HSE run on Co6BSn2 in #225, (111) face, 4.3 Å film (remark: doubtful: it includes the strain energy of another functional's geometry) finished: surface formation energy = 0.2 J/m2
HISS run on RbZnInAs2 in #12, (100) face, 20.2 Å film (remark: doubtful: it includes the strain energy of another functional's geometry) finished: surface formation energy = 0.4 J/m2
MACE-MPA-0 (machine-learned potential) run on α-RhBi2, (010) face, 10.2 Å film finished: surface formation energy = 0.6 J/m2
r2SCAN+rVV10 run on NbNi2Al5 in #139, (100) face, 7.9 Å film (remark: doubtful: it includes the strain energy of another functional's geometry) finished: surface formation energy = 2.1 J/m2
GGA-PBEsol run on Pt2Si3 in #194, (10-10) face, 13.5 Å film finished: surface formation energy = 2.0 J/m2
r²SCAN run on Ti5In2Sb in I4/mmm, (100) surface, 6.2 Å film finished: surface formation energy = 1.5 J/m2
r²SCAN run on SrMg2SnSi in #107, (100) face, 4.6 Å film finished: surface formation energy = 0.8 J/m2
GGA-PBEsol run on Sr2NF in #227, (001) face, 13.2 Å film finished: surface formation energy = 0.5 J/m2
DFT-LDA run on W2MoVO8 in #35, (010) face, 10.2 Å film (remark: doubtful: it includes the strain energy of another functional's geometry) finished: surface formation energy = 1.9 J/m2
BEEF-vdW run on LaNi4In6 in #121, (001) face, 14.2 Å film (remark: doubtful: it includes the strain energy of another functional's geometry) finished: surface formation energy = 1.2 J/m2
r²SCAN run on Fr2N2Br in C2/m, (010) surface, 9.9 Å film finished: surface formation energy = 0.2 J/m2
r²SCAN run on Li2TlCl3 in Immm, (010) surface, 12.8 Å film finished: surface formation energy = 0.2 J/m2
optB88-vdW run on SrMg2Rh2 in #127, (100) face, 3.9 Å film (remark: doubtful: it includes the strain energy of another functional's geometry) finished: surface formation energy = 1.4 J/m2
r²SCAN run on heterogenite (HCoO2) in #166, (10-10) face, 4.9 Å film finished: surface formation energy = 2.7 J/m2
r2SCAN+rVV10+SOC run on BaRh2Sb in #166, (11-20) face, 6.7 Å film finished: surface formation energy = 1.2 J/m2
r²SCAN run on Ir3RhCo4 in #160, (11-20) face, 6.6 Å film finished: surface formation energy = 2.6 J/m2
SOGGA run on ordered Rb0.5K0.5N2 in #12, (010) face, 8.9 Å film (remark: doubtful: it includes the strain energy of another functional's geometry) finished: surface formation energy = 0.3 J/m2
GAM run on AgZn4 in #139, (001) face, 9.6 Å film (remark: doubtful: it includes the strain energy of another functional's geometry) finished: surface formation energy = 1.2 J/m2
HSE run on AgIn5 in #123, (110) face, 6.9 Å film (remark: doubtful: it includes the strain energy of another functional's geometry) finished: surface formation energy = 0.4 J/m2
r²SCAN run on Mg6MnGa2 in #189, (10-10) face, 20.8 Å film (remark: not the ground state) finished: surface formation energy = 0.8 J/m2
MACE-MPA-0 (machine-learned potential) run on BaSrRu2O6 in #121, (100) face, 8.3 Å film finished: surface formation energy = 1.0 J/m2
HSE run on La2PtGa in #11, (010) face, 10.8 Å film (remark: doubtful: it includes the strain energy of another functional's geometry) finished: surface formation energy = 0.9 J/m2
HSE run on K4InBr5 in #87, (001) face, 6.5 Å film finished: surface formation energy = 0.1 J/m2
PET-OMAD-S (machine-learned potential) run on Zr2AuAg in #99, (110) face, 4.9 Å film finished: surface formation energy = 1.5 J/m2